Calculated properties

Co(Me-amd)2 adsorbed on Co/Si-terminated CoSi(100) precovered with 5.1 CH3 per nm² (1.56 nm² cell, Me-amd: N,N'-dimethylacetamidinate) was studied in optB88-vdW//rev-vdW-DF2 (remark: the same calculation in rev-vdW-DF2 missed its lab check on clean surfaces), where its ΔE_ads (negative for stable adsorption) equals -3.34 eV and its shift in adsorption energy vs. the clean surface (positive if weaker) equals 1.56 eV. Within optB88-vdW//rev-vdW-DF2, CH3 adsorbed on Si-terminated IrSi(011) (axes b < a < c) precovered with 19.1 Ir per nm² (1.57 nm² cell) (remark: the same calculation in rev-vdW-DF2 missed its lab check on clean surfaces; an adsorbed state may be short-lived) is found to have a ΔE_ads (negative for stable adsorption) of -2.59 eV and a shift in adsorption energy vs. the clean surface (positive if weaker) of 0.06 eV. Al/Ru-terminated RuAl(110) with adsorbed CH2NH was studied in optB88-vdW//rev-vdW-DF2 (remark: the same calculation in rev-vdW-DF2 missed its lab check), where its ΔE_ads (negative for stable adsorption) equals -1.80 eV and its reaction energy to form it from the gases CH4, NH3 and H2 equals 0.54 eV. Within optB88-vdW//rev-vdW-DF2, O2(ads) on CO-precovered Rh(111) with a CO areal density of 9.9 × 10^14 cm⁻² (1.01 nm² cell) (remark: the same calculation in rev-vdW-DF2 missed its lab check on clean surfaces) is found to have a ΔE_ads (negative for stable adsorption) of -1.10 eV. MoCp(CO)2(NO) adsorbed on Mo(110) precovered with 6.8 O per nm² (1.75 nm² cell) was studied in rev-vdW-DF2 (remark: this method missed its lab check on clean surfaces; an adsorbed state may be short-lived), where its ΔE_ads (negative for stable adsorption) equals -5.41 eV. Within RPBE//rev-vdW-DF2, atomic I adsorbed on Si-terminated Mo3Si(110) precovered with 3.0 CO per nm² (1.35 nm² cell) (remark: the same calculation in rev-vdW-DF2 missed its lab check on clean surfaces) is found to have a ΔE_ads (negative for stable adsorption) of -2.04 eV and a shift in adsorption energy vs. the clean surface (positive if weaker) of -0.01 eV. Within RPBE//rev-vdW-DF2, CH3CCH on Al-terminated Ni2Al3(10-11) (remark: the same calculation in rev-vdW-DF2 missed its lab check) is found to have a ΔE_ads (negative for stable adsorption) of -1.87 eV and a ΔE_form (ref. CH4(g) and H2(g)) of 3.10 eV. CH3NC(CH3)NCH2 adsorbed on the (010) surface of NiSi with mixed Ni/Si termination (lattice parameters b < a < c) was studied in r2SCAN+rVV10//rev-vdW-DF2 (remark: the same calculation in rev-vdW-DF2 missed its lab check), where its ΔE_ads (negative for stable adsorption) equals -4.38 eV and its reaction energy to form it from the gases CH4, NH3 and H2 equals 2.54 eV. Ir(CH2CHCH2)3(ads) on NH-precovered Ir(211) with a NH areal density of 7.7 × 10^14 cm⁻² (1.82 nm² cell) was studied in r2SCAN+rVV10//rev-vdW-DF2 (remark: the same calculation in rev-vdW-DF2 missed its lab check on clean surfaces), where its ΔE_ads (negative for stable adsorption) equals -2.60 eV and its shift in adsorption energy vs. the clean surface (positive if weaker) equals 3.72 eV. the HI–MoSi2(110) adsorption system (tetragonal substrate, molybdenum/silicon surface termination) was studied in r2SCAN+rVV10//rev-vdW-DF2 (remark: the same calculation in rev-vdW-DF2 missed its lab check), where its ΔE_ads (negative for stable adsorption) equals -0.83 eV. Ru(CH2CHCHCH2)(PhEt) adsorbed on Ru(10-15) precovered with 5.9 NH per nm² (1.69 nm² cell, PhEt: ethylbenzene) was studied in r2SCAN+rVV10//rev-vdW-DF2 (remark: the same calculation in rev-vdW-DF2 missed its lab check on clean surfaces; the layer rearranges into a higher form than its reference, and a lower one may exist; the search may have missed a lower arrangement of the layer), where its ΔE_ads (negative for stable adsorption) equals -3.21 eV and its shift in adsorption energy vs. the clean surface (positive if weaker) equals 1.86 eV. AlI3 on Al/Rh-terminated RhAl(110) with 15.8 preadsorbed Rh atoms per nm² (1.01 nm² cell) was studied in optB88-vdW//rev-vdW-DF2 (remark: the same calculation in rev-vdW-DF2 missed its lab check on clean surfaces; the surface itself rearranges; a bond is so stretched that an adsorbate may be little more than its pieces; an adsorbed state may be short-lived; it may split as it lands; a ligand has nearly left the adsorbed molecule), where its ΔE_ads (negative for stable adsorption) equals -4.79 eV. Within r2SCAN+rVV10//rev-vdW-DF2, SiH4(ads) on C54-TiSi2(111) (Si-term., 15.4 F/nm² preadsorbed) (1.36 nm² cell) (remark: the same calculation in rev-vdW-DF2 missed its lab check on clean surfaces; the surface itself rearranges; the layer rearranges into a lower form than its reference; the layer has a lower arrangement that the search missed; may include a further rebuilding of the surface) is found to have a ΔE_ads (negative for stable adsorption) of -0.26 eV. NO/bixbyite-In2O3(111) (clean surface) (coverage 0.56 per nm², intact) was studied in RPBE-D3//r2SCAN+rVV10 (remark: not checked against measurements; a self-trapped state could be lower; the gap nearly closes, so it's sensitive to the cell and method), where its binding energy to the surface (negative if bound) equals -0.68 eV. HNMe2 adsorbed on bare tetragonal W2N(001), of the β-Mo2N type (coverage 0.68 per nm², intact) was studied in rev-vdW-DF2 (remark: the same calculation in r2SCAN+rVV10 missed its lab check; the surface is metastable, as it has a lower form), where its binding energy to the surface (negative if bound) equals -1.68 eV. Within optB88-vdW//rev-vdW-DF2, CH3 adsorbed on Ru/Si-terminated CsCl-type RuSi(110) precovered with 3.1 PF3 per nm² (0.97 nm² cell) (remark: the same calculation in rev-vdW-DF2 missed its lab check on clean surfaces) is found to have a ΔE_ads (negative for stable adsorption) of -1.76 eV and a shift in adsorption energy vs. the clean surface (positive if weaker) of 0.04 eV. Within vdW-DF2, O2 adsorbed on bare Ag(111) (coverage 0.87 per nm², intact) (remark: the same calculation in r2SCAN+rVV10 missed its lab check) is found to have a binding energy to the surface (negative if bound) of -0.31 eV. Co(Me-amd)2 adsorbed on Si-terminated CoSi2(111) precovered with 2.0 Me-amd per nm² (1.49 nm² cell, Me-amd: N,N'-dimethylacetamidinate) was studied in optB88-vdW//rev-vdW-DF2 (remark: the same calculation in rev-vdW-DF2 missed its lab check on clean surfaces; the layer rearranges into a higher form than its reference, and a lower one may exist), where its ΔE_ads (negative for stable adsorption) equals -2.76 eV and its shift in adsorption energy vs. the clean surface (positive if weaker) equals 1.33 eV. Within HSE06-D3//r2SCAN+rVV10, CO adsorbed on α-quartz SiO2(0001) with 9.7 F per nm² (coverage 0.70 per nm², intact) (remark: not checked against measurements) is found to have a binding energy to the surface (negative if bound) of -0.15 eV. SiH4 adsorbed on Si-terminated NiSi2(111) with 15.6 × 10¹⁴ atoms/cm² of predeposited Si (1.15 nm² cell) was studied in optB88-vdW//rev-vdW-DF2 (remark: the same calculation in rev-vdW-DF2 missed its lab check on clean surfaces), where its ΔE_ads (negative for stable adsorption) equals -0.22 eV and its shift in adsorption energy vs. the clean surface (positive if weaker) equals 0.03 eV. Within r2SCAN+rVV10, CH4 adsorbed on H-terminated Ge(110), with one H on each top Ge atom (coverage 0.74 per nm², intact) (remark: not checked against measurements) is found to have a binding energy to the surface (negative if bound) of -0.10 eV. Within ωB97M-V//r2SCAN+rVV10, N2H4 adsorbed on Cl-terminated Si(111), with one Cl on each top Si atom (coverage 0.87 per nm², intact) (remark: not checked against measurements) is found to have a binding energy to the surface (negative if bound) of -0.21 eV. Within RPBE-D3//r2SCAN+rVV10, SiH2(NEt2)2 adsorbed on fluorinated bixbyite Y2O3(111), with 3.1 bridging F per nm² (coverage 0.52 per nm², intact) (remark: not checked against measurements) is found to have a binding energy to the surface (negative if bound) of -1.53 eV. NiCp(NO) adsorbed on Ni-terminated δ-Ni2Si(100) (axes b < a < c) precovered with 15.3 Si per nm² (1.05 nm² cell) was studied in optB88-vdW//rev-vdW-DF2 (remark: the same calculation in rev-vdW-DF2 missed its lab check on clean surfaces), where its ΔE_ads (negative for stable adsorption) equals -2.74 eV. Within rev-vdW-DF2, Cu(hfac)(cod) adsorbed on Al-terminated θ-CuAl2(001) precovered with 15.9 Al per nm² (1.83 nm² cell, cod: 1,5-cyclooctadiene, hfac: hexafluoroacetylacetonate) (remark: this method missed its lab check on clean surfaces; the surface itself rearranges) is found to have a ΔE_ads (negative for stable adsorption) of -2.92 eV. Within r2SCAN+rVV10, HCOOH/h-BN (freestanding monolayer) (coverage 0.74 per nm², intact) (remark: not checked against measurements) is found to have a binding energy to the surface (negative if bound) of -0.28 eV. CH3CHO on the Al/Cu-terminated η2-CuAl(001) surface, with a the longest and b the shortest cell axis was studied in optB88-vdW//rev-vdW-DF2 (remark: the same calculation in rev-vdW-DF2 missed its lab check), where its ΔE_ads (negative for stable adsorption) equals -2.10 eV and its reaction energy to form it from the gases CH4, H2O and H2 equals 0.39 eV. Within RPBE//rev-vdW-DF2, Al(C2H5)3 on Al-terminated Al3Ti(110) with 17.9 Ti atoms per nm² preadsorbed (1.4 nm² cell) (remark: the same calculation in rev-vdW-DF2 missed its lab check on clean surfaces; the program warned about an electronic state; an adsorbed state may be short-lived; it may split as it lands) is found to have a ΔE_ads (negative for stable adsorption) of -1.79 eV. Within rev-vdW-DF2//r2SCAN+rVV10, H2O2 on GaN(0001) with the top Ga atoms 75% OH- and 25% H2O-covered (coverage 0.95 per nm², intact) (remark: not checked against measurements; the slab has an unscreened polarization field; the surface is metastable, as it has a lower form; at best metastable, as a reacted form is lower in r2SCAN+rVV10) is found to have a binding energy to the surface (negative if bound) of -0.79 eV. Within r2SCAN+rVV10, SiMeCl3 adsorbed on bare monoclinic ZrO2(-111) (coverage 0.75 per nm², intact) (remark: not checked against measurements; at best metastable, as a reacted form is lower in r2SCAN+rVV10) is found to have a binding energy to the surface (negative if bound) of -1.46 eV. Ta(NMe2)5 adsorbed on hydroxylated hexagonal La2O3(0001), with 10.0 OH per nm² (coverage 0.83 per nm², intact) was studied in RPBE-D3//r2SCAN+rVV10 (remark: not checked against measurements; one of several forms of this termination; the surface is metastable, as it has a lower form; a bond of the surface opens), where its binding energy to the surface (negative if bound) equals -1.39 eV. Within rev-vdW-DF2//r2SCAN+rVV10, CoCp(CO)2 adsorbed on hydroxylated wurtzite ZnO(0001), with 5.6 bridging OH per nm² (coverage 0.92 per nm², intact) (remark: not checked against measurements; the slab has an unscreened polarization field; a bond of the surface opens) is found to have a binding energy to the surface (negative if bound) of -1.57 eV.